A tungsten atom occupying a hafnium lattice site in ferroelectric orthorhombic HfO2 (charge -3, spin 1/2, about C1 symmetry, nucleus: Hf with 7 O at 2.03 to 2.28 Å, 3.04 Å from the atom with the most spin) was studied in r²SCAN on HSE06 geometries (remark: the electron may be partly the host's own), where its site spin magnetisation (Voronoi-cell integration) equals 0.000 electrons. Within rev-vdW-DF2, the band of the Si-O stretch of OH bonded to Si (mixed with the motion of the slab's own bonds; 2 modes per cell) at the reacting site before the step O-H* + HfCl4 → O-HfCl3* + HCl on silylated α-cristobalite SiO2(101) (OSiMe3 coverage 2.4 nm⁻², OH coverage 2.4 nm⁻²) (A_cell = 1.6 nm²) (remark: such values missed their lab check in r2SCAN+rVV10; one of several forms of this termination) is found to have an intensity-weighted ⟨ν̃_harm⟩ of 929 cm^-1.